First-principles data

Task: estimate the r²SCAN result for Rb2EuNb2O7 (space group I4/mmm).
Answer: calculated energy gap 0.00 eV

Task: estimate the r²SCAN result for Sc3TaRu4 (space group I4/mmm).
Answer: calculated energy gap 0.00 eV

Task: estimate the r²SCAN result for Sr3N2 (space group C2/m).
Answer: calculated energy gap 1.14 eV

Task: estimate the r2SCAN+rVV10 result for KGdThTe6 (space group Amm2).
Answer: calculated energy gap 0.09 eV

Task: estimate the HSE result for VOBrCl (space group C2).
Answer: calculated energy gap 2.78 eV

Q: What does r²SCAN give for GdScZn4 (space group P6/mmm)?
A: The calculated energy gap is 0.00 eV.

Q: What does r2SCAN+U give for Na4Fe2O5 (space group P2_1/c)?
A: The calculated energy gap is 2.77 eV.

Task: estimate the HSE result for CdFeCr4S8 (space group F-43m).
Answer: calculated energy gap 1.82 eV

Q: What does HSE give for Ac2NpPuN6 (space group P2_1/c)?
A: The calculated energy gap is 1.93 eV.

Task: estimate the HSE result for LaNi2Ir3 (space group P6/mmm).
Answer: calculated energy gap 0.00 eV

Q: What does HSE give for TlCuPdF5 (space group Imma)?
A: The calculated energy gap is 2.13 eV.

Task: estimate the HSE result for CaAgF5 (space group P-1).
Answer: calculated energy gap 2.17 eV

Q: What does HSE give for vanadium sesquioxide (space group Iba2)?
A: The calculated energy gap is 2.33 eV.
When V2O3 (phase not stated) is measured, the band gap is 0.6 eV (approximate, insulating phase below about 150 K).

Task: estimate the HSE result for FeNiRhCu (space group F-43m).
Answer: calculated energy gap 0.00 eV

Q: What does r²SCAN give for Y3InO (space group P6_3/mmc)?
A: The calculated energy gap is 0.00 eV.

Task: estimate the HSE result for SrMgO2 (space group Pnma).
Answer: calculated energy gap 5.25 eV

Q: What does HSE give for Na2SrBiH (space group P4/mmm)?
A: The calculated energy gap is 0.70 eV.

Task: estimate the HSE result for SrBiSbO6 (space group P-31c).
Answer: calculated energy gap 3.32 eV

Task: estimate the HSE result for TlCo3O6 (space group C2/m).
Answer: calculated energy gap 2.47 eV

Task: estimate the HSE result for NaSF5 (space group Pnma).
Answer: calculated energy gap 7.05 eV

Q: What does HSE give for Cs2KBiF6 (space group Fm-3m)?
A: The calculated energy gap is 6.32 eV.

Task: estimate the HSE result for KMg2Cl5 (space group Cmcm).
Answer: calculated energy gap 6.06 eV

Task: estimate the HSE result for Ba4Ni3C5 (space group C2/m).
Answer: calculated energy gap 0.00 eV

Task: estimate the r²SCAN result for La4RhPtAu2 (space group P2/m).
Answer: calculated energy gap 0.00 eV

Task: estimate the HSE result for K2MnCr2Se6 (space group C2/m).
Answer: calculated energy gap 0.53 eV

Task: estimate the HSE result for TiTcIrSn (space group F-43m).
Answer: calculated energy gap 0.79 eV

Task: estimate the r2SCAN+rVV10 result for Na3ThBr7 (space group Cm).
Answer: calculated energy gap 3.95 eV

Task: estimate the HSE result for Sr3CaNp2N6 (space group C2/m).
Answer: calculated energy gap 1.93 eV

Task: estimate the r2SCAN+U result for Ba3Fe2WO9 (space group P-3m1).
Answer: calculated energy gap 2.80 eV

Task: estimate the HSE result for TiAt2 (space group P-3m1).
Answer: calculated energy gap 2.28 eV

Task: estimate the HSE result for C4N2S2BrCl (space group Pnma).
Answer: calculated energy gap 2.36 eV

Q: What does r²SCAN give for BaOs(PO4)2 (space group C2/m)?
A: The calculated energy gap is 0.76 eV.